[PBE0-D3(BJ)/SMD//B3LYP-D4] Si-N cleavage reaction in the SiN_x wet etch by aqueous H3PO4 (model cluster Si(OH)3-NHSiH3), 2 further explicit waters, etchant at 1 mol/L, associative path (remark: this method missed its lab check; the change with temperature is unreliable; ωB97M-V's Si-N barriers are far below those from measured etch rates): log10 of the reaction rate per bond in 1/s from the Eyring equation at 80 °C with 1 M etchant = 6.0, log10 of the reaction rate per bond in 1/s from the Eyring equation at 160 °C with 1 M etchant = 5.4
[r²SCAN+rVV10 on rev-vdW-DF2 geometries] unmodified RuO2 (110) surface, ordered monolayer of the sulfonic acid C6H6O3S (R-SO3H → RSO3* + H*, R = phenyl, H* on a surface anion), 2.55 molecules per nm², 1 per cell (remark: this kind of calculation missed its lab check; r2SCAN+rVV10's magnetism here may be an artefact; such changes were mostly too negative; without spin, though the layer may be magnetic): ΔΦ = -0.50 eV
[r²SCAN] amorphous Ga-Zn oxide (Ga:Zn = 2:1), O atom (bonded to 3 Ga at 1.84 to 1.95 Å) (the higher in coupling of 2 such), defect-free, quenched sample 4 (remark: such values missed their lab check; a learned potential made the glass): ¹⁷O quadrupole coupling C_Q (eQV_zz/h) = 6.18 MHz, electric-field-gradient (EFG) asymmetry η = 0.28
[DD-RSH-CAM] rhombohedral lithium niobate (R3c, #161), point defect Rh_Nb (remark: a further charge may be stable; the carriers may be the host's own; a charge may not be stable): maximum stable charge state, q_max = 3 e
[TASK on r²SCAN geometries] Zn2SnO4 (P4122) with 12.5% of the Zn sites occupied by Ge (3.1×10²¹ cm⁻³), periodic array of neutral dopants, site beside 4 O, at the undoped r2SCAN lattice, site symmetry 2, no spin-orbit coupling (remark: not checked against measurements; another form is close in energy, and other methods may prefer it): theoretical mean in-gap impurity-band position ⟨EIB⟩ − E_VBM = 2.15 eV, theoretical bottom of the impurity band in the band gap, measured from the valence band maximum = 1.20 eV, theoretical upper edge of the dopant-induced band in the gap with respect to the valence-band maximum = 2.64 eV, fractional occupation of the impurity band in the band gap = 100 %, Ge-projected weight of the in-gap impurity band = 32 %, total projected weight of the in-gap impurity states on Ge's neighbors = 50 %
[HISS] C_Si close to the Si4O5N2–Si(001) interface, 3.5 Å into the Si from interface 1 (remark: one site in one model; shallow levels aren't counted): stable charge q for EV ≤ EF ≤ EC of Si = 0.00 e
[HSE06] monoclinic zirconia, (N_O–N_O) defect complex, in its lowest form at each charge (remark: the supercell may bias an open shell's anisotropy; not checked against measurements): formation energy relative to the unstrained crystal at -1.5% hydrostatic volume strain, charge +3, Fermi energy at the valence band edge = 76 meV, formation energy relative to the unstrained crystal at +1.5% hydrostatic volume strain, charge +3, Fermi energy at the valence band edge = -133 meV, strain-induced shift in formation energy under -2% in-plane biaxial strain on (001), q = +3, EF = E_VBM = -127 meV, strain-induced shift in formation energy under +2% in-plane biaxial strain on (001), q = +3, EF = E_VBM = -86 meV, formation energy change ΔE_form at the VBM for defect charge +3 (uniaxial stress ∥ [100], -1% strain) = -36 meV, formation energy change ΔE_form at the VBM for defect charge +3 (uniaxial stress ∥ [100], +1% strain) = 20 meV
[ωB97M-V//ωB97X-D3(BJ)] gaseous P(NEtMe)(OH), name: (ethylmethylamido)(hydroxo)phosphorus (remark: not checked against measurements): first adiabatic ionization energy = 5.77 eV
[spin-polarized r²SCAN+rVV10 on geometries relaxed without spin] short-circuited Pd(111)/HfO2(111)/Pd(111) capacitor with the film in the ferroelectric Pca2_1 phase, 6 cation planes thick, fcc Pd strained to fit the film, abrupt single-domain model, polarization counted from cubic fluorite (remark: the same calculation in r2SCAN+rVV10 missed its lab check; includes any change in the interface's bonding): switching-induced shift of the electron injection barrier (P away from minus toward the electrode) = 0.17 eV
[rev-vdW-DF2 on r²SCAN+rVV10 geometries] single Pt adatom on free-standing pristine monolayer 1H-WSe2 under 4% biaxial tensile strain (remark: not checked against measurements; the top is a crossing of two electronic states; a trap on the path costs more to leave; assumes that the spin changes freely): cross-layer diffusion barrier starting at the landing site = 1.11 eV
[dielectric-dependent r²SCAN hybrid on r²SCAN geometries] gallium arsenide (F-43m, #216), V_As at the As core of the full 60° dislocation, Burgers vector 1/2⟨110⟩, line along ⟨110⟩, glide plane (111), core structure: glide set, with a 5/7 ring and a single period, one defect per 16.0 Å of line (remark: the same calculation in r2SCAN missed its lab check in Si; includes the potential of a charged line, which depends on the cell): defect–dislocation binding energy at midgap EF, q = -1 at the core and q = +1 in the bulk, positive for attraction = 2.68 eV
[HSE06] rhombohedral lanthanum aluminate, Ga_i migration, path: the lowest for long-range travel, charge +1 (remark: not checked against measurements): migration energy barrier = 1.04 eV
[PBEsol on HSE06 geometries] corundum (alumina), point defect Co_Al, charge -1, spin 3/2, about C3 symmetry, nucleus: Al with 6 O at 1.89 to 1.93 Å, 2.7 Å from the atom with the most spin (remark: the isotropic part lacks core polarization): isotropic component of the aluminum-27 hyperfine interaction = 0.16 MHz, ²⁷Al dipolar hyperfine coupling b (A∥ = a_iso + 2b) = 0.92 MHz
[r²SCAN] a-InGaO (In:Ga = 1:1), O atom (bonded to 3 In and 1 Ga; 3.72 Å from the defect) at an O vacancy holding one H (charge -1; as H on metal; the missing O was bonded to 2 In and 2 Ga; nearest metals Ga at 2.3 Å, In at 2.3 Å, Ga at 2.5 Å, In at 2.7 Å and Ga at 2.8 Å) (remark: not checked against measurements; a learned potential made the glass; it may ionize in a larger cell; metals trap two of the electrons, and in HSE06 such forms are almost never as stable as charge +1; without the cell's charged background, about 0.2 eV higher per unit of positive charge; with the core hole its sign may differ): ΔEB(O 1s, initial state) with respect to the pristine-film O average = -0.12 eV, O 1s binding energy shift in the initial-state approximation, relative to the same atom without the defect = 0.00 eV
[r²SCAN] ZnO (P63mc) with V on 1.39% of the Zn sites (5.9×10²⁰ cm⁻³), periodic array of neutral dopants, at the undoped r2SCAN lattice, site symmetry 3m (remark: not checked against measurements): mean radius R1 of the first coordination shell of V = 1.916 Å, minimum nearest-neighbor bond length d_min of V = 1.912 Å, d_max(V–NN) = 1.930 Å, displacement of the V atom from its ideal lattice site = 0.04 Å, total spin moment per impurity = 2.03 μ_B, average nearest-neighbor distance of the replaced atom in the undoped crystal = 1.973 Å
[HSE06] N vacancy in the vicinity of the a-Si3N4/a-Al2O3 interface, 5.2 Å into the amorphous Si3N4 from interface 2, at a site bonded to 3 Si (remark: one site in one model): net spin moment, q = +2 = 1 μ_B, minimum Si–Si distance across the vacancy (q = +2) = 2.98 Å, peak single-atom spin from Hirshfeld population analysis, on Si, in the +2 charge state = 0.35 μ_B
[G0W0@ωB97X-D3(BJ)//ωB97X-D3(BJ)] gaseous BCl3(NHMe2), name: trichloro(dimethylamine)boron: binding energy of the occupied level numbered 13 from the HOMO, degenerate sets counted once = 19.2 eV
[r²SCAN on r²SCAN+rVV10 geometries] γ-polytype InSe (R3m) where Cd occupies 6.25% of the In sites, dopant density 1.1 × 10²¹ cm⁻³, bulk layered crystal, periodic array of neutral dopants, site beside 3 Se and 1 In (in its layer's lower half, along z), at the undoped r2SCAN+rVV10 lattice, site symmetry 3m, no spin-orbit coupling (remark: the same calculation in HSE06 missed its lab check; another form is close in energy, and other methods may prefer it): ΔEBM (pristine host, rigid-band model, equal hole density) = 0.889 eV, Drude effective mass for an equal density of holes in the rigid bands of the undoped host = 0.668 m_e, ħω_p (unscreened, undoped host in the RBA, equal hole density) = 1.48 eV
[r²SCAN+rVV10 with PBEsol's Born charges and ε∞] Ba4Ti3O10 (Ruddlesden-Popper), stress-free, space group Fmm2, the ideal Ruddlesden-Popper cell's axes a ≤ b, single domain at 0 K and fixed strain (remark: this method missed its lab check; seems to include a switch that may be irreversible; the cell is polar, so this may be a frozen ferroelectric's response): b-axis large-signal dielectric constant κ for a ±1 MV/cm field swing = 243, induced polarization along b at 1 MV/cm (stiffer sense) = 3.62 μC/cm2, energy storage density at 1 MV/cm along b, in the stiffer direction = 1.72 J/cm³, ΔPb from 0 to 1 MV/cm (E ∥ b, softer sense) = 39.28 μC/cm2, Wst (1 MV/cm, E ∥ b, softer sense) = 2.95 J/cm³
[HSE06 on r²SCAN geometries] amorphous In-Ga-Zn-O (In:Ga:Zn = 3:1:1), O atom (bonded to 2 In and 2 Zn at 1.94 to 2.40 Å), defect-free, quenched sample 8 (remark: such values missed their lab check; a learned potential made the glass): ¹⁷O quadrupole coupling C_Q (eQV_zz/h) = 3.15 MHz
[HSE06] rutile germanium dioxide, point defect Mo_Ge, net spin 2 μB at charge 0 and 3 μB at charge -1 (remark: such values missed their lab check): reorganisation energy λ for q = 0, starting at the q = -1 equilibrium geometry = 0.87 eV, mean number of phonons emitted (Huang–Rhys factor) on relaxing in charge state 0 from the charge -1 geometry = 10, energy of the effective phonon mode at charge 0, 1D configuration coordinate for the 0/-1 transition = 80 meV, reorganisation energy λ for q = -1, starting at the q = 0 equilibrium geometry = 0.87 eV, mean number of phonons emitted (Huang–Rhys factor) on relaxing in charge state -1 from the charge 0 geometry = 10, energy of the effective phonon mode at charge -1, 1D configuration coordinate for the 0/-1 transition = 79 meV
[HISS] diamond-cubic germanium, (Bi_Ge–C_Ge) defect complex, net spin 0 μB at charge +1 and 1 μB at charge 0 (remark: such values missed their lab check): reorganisation energy λ for q = +1, starting at the q = 0 equilibrium geometry = 0.55 eV, mean number of phonons emitted (Huang–Rhys factor) on relaxing in charge state +1 from the charge 0 geometry = 23, energy of the effective phonon mode at charge +1, 1D configuration coordinate for the +1/0 transition = 24 meV, energy of the effective phonon mode at charge 0, 1D configuration coordinate for the +1/0 transition = 14 meV
[DD-PBE0 on HSE06 geometries] zinc-blende InP (F-43m), Ga on P's site, charge -1, spin 1/2, about C1 symmetry, nucleus: In with 1 Ga at 2.55 Å and 3 P at 2.57 to 2.62 Å, 2.55 Å from the atom with the most spin (remark: the isotropic part lacks core polarization): ¹¹⁵In isotropic hyperfine constant = 206 MHz, anisotropic ¹¹⁵In hyperfine interaction constant b (A∥ = a + 2b) = 23.1 MHz
[LAK on r²SCAN geometries] GaN (P63mc) at a doping level of 2.7×10²¹ cm⁻³ (6.25% substitution of Ga by B), periodic array of neutral dopants, at the undoped r2SCAN lattice, no spin-orbit coupling (remark: the same calculation in HSE06 missed its lab check): theoretical energy gap change due to doping, between the band edges of host character = -0.176 eV
[G0W0@ωB97X-D3(BJ)//ωB97X-D3(BJ)] gaseous Hf(vinyl)(OMe)3, name: trimethoxo(vinyl)hafnium (remark: not checked against measurements): binding energy of the occupied level numbered 7 from the HOMO, degenerate sets counted once = 14.9 eV, binding energy of the occupied level numbered 8 from the HOMO, degenerate sets counted once = 15.2 eV, binding energy of the occupied level numbered 9 from the HOMO, degenerate sets counted once = 15.4 eV, binding energy of the occupied level numbered 10 from the HOMO, degenerate sets counted once = 15.6 eV, binding energy of the occupied level numbered 11 from the HOMO, degenerate sets counted once = 18.0 eV, binding energy of the occupied level numbered 12 from the HOMO, degenerate sets counted once = 21.9 eV
[BEEF-vdW on rev-vdW-DF2 geometries] Si(111), with one H on each top Si atom, ordered monolayer of the alkene C13H24 (Si-H* + R-CH=CH2 → Si-CH2CH2R*, R = undec-10-enyl), 3.91 molecules per nm², 2 per cell (remark: this kind of calculation missed its lab check; such changes were mostly too negative): coating-induced vacuum level shift without band bending = -0.50 eV
[ωB97M-V/SMD//B3LYP-D4] Si-Ge bond oxidation in an aqueous medium with H2O2 as the oxidizing agent (SiGe represented by a Si(OH)3-Ge(SiH3)3 cluster), 3 further explicit waters, etchant at 1 mol/L, multistep oxidation (remark: this method missed its lab check): ΔG of the reactant complex vs. separated reactants (25 °C) = 19.2 kJ/mol, G_rel of the intermediate (adduct, 25 °C, separated reactants as reference) = 73.0 kJ/mol, ΔG_rel(TS2) vs. separated reactants, Ge-O making, Si-Ge and O-O breaking, 2 H transfers, 25 °C = 86.1 kJ/mol, product-complex free energy at 25 °C, referenced to the free reactants = -432.7 kJ/mol
[r²SCAN+rVV10 on rev-vdW-DF2 geometries] bare Pt(111) surface, ordered monolayer of the amine C4H11N (R-NH2 → RNH2*, R = butyl), 3.75 molecules per nm², 1 per cell (remark: this kind of calculation missed its lab check; such changes were mostly too negative): ΔΦ = -3.20 eV
[transition-state theory on HSE06-D3(BJ)//r²SCAN+rVV10] AlN(10-10) terminated by Al–NH2 and N–H groups (one per surface Al and N, respectively), reaction NH2* + H2O2 → OOH* + NH3 (surface group's replacement), 0.93 nm² cell (remark: not checked against measurements; other bonds change too): log10 of the gas-surface reaction rate per available site (s⁻¹) at a reactant partial pressure of 1 Torr and 100 °C = -1.7, log10 of the gas-surface reaction rate per available site (s⁻¹) at a reactant partial pressure of 1 Torr and 200 °C = -1.2, log10 of the gas-surface reaction rate per available site (s⁻¹) at a reactant partial pressure of 1 Torr and 300 °C = -0.9, log10 of the gas-surface reaction rate per available site (s⁻¹) at a reactant partial pressure of 1 Torr and 400 °C = -0.7, log10 k for the surface reaction of the adsorbed reactant (k in s⁻¹, 100 °C) = 0.2, log10 k for the surface reaction of the adsorbed reactant (k in s⁻¹, 200 °C) = 2.7
[rev-vdW-DF2] hydroxylated monoclinic HfO2(-111), with 2.3 terminal OH and 2.3 bridging OH per nm², band of the S-C stretch of CH3 bonded to S (mixed with the skeletal bend at S bonded to C and three O; one mode per cell) at the reacting site after the step OH* + MeSO3H → O3SMe* + H2O, 1.3 nm² cell (remark: the product may have lower forms): average bond length for the stretching mode = 1.773 Å
[r²SCAN] ruthenium aluminide (Pm-3m, #221), vacancy-mediated Rh diffusion, on Al's site, paired with a vacancy of Al (remark: this method missed its lab check; a lower, disordered structure isn't counted; an upper bound; the vacancy wasn't relaxed in its final electronic state): extrinsic diffusion activation energy (fixed vacancy concentration) = 2.97 eV
[r²SCAN+rVV10] adsorbed Rh monomer on ML 1T-ZrS2 (remark: this method missed its lab check on barriers): adatom migration barrier for hopping in the most favourable direction = 0.901 eV